Calculated properties

At the PBEsol + defect scattering theory level, Al on V's site in VSi2 [P6222] (remark: not checked against measurements; only the initial slope, as a whole at.% may add far less) shows a direction-averaged residual resistivity per atomic percent in the dilute limit of 56.8 μΩ cm per at.%.
At the LAK + defect scattering theory level, V_Pt in Pt-Al compound PtAl2 [Fm-3m] (remark: not checked against measurements; spin-orbit coupling would change it) shows a Δρ0/c in the dilute limit of 7.16 μΩ cm per at.%.
According to r²SCAN + defect scattering theory, Pd_Al in Al-Sc compound Al3Sc [Pm-3m] (remark: not checked against measurements) has a Δρ0/c in the dilute limit of 11.6 μΩ cm per at.%.
At the PBEsol + defect scattering theory level, Cl on Al's site in Al8Mo3 [C2/m] (the 4i Al site whose nearest neighbor is Al at 2.65 Å, cell with β = 101°) (remark: not checked against measurements; only the initial slope, as a whole at.% may add far less; may not be converged with the cell's size) shows a direction-averaged residual resistivity per atomic percent in the dilute limit of 4090 μΩ cm per at.%.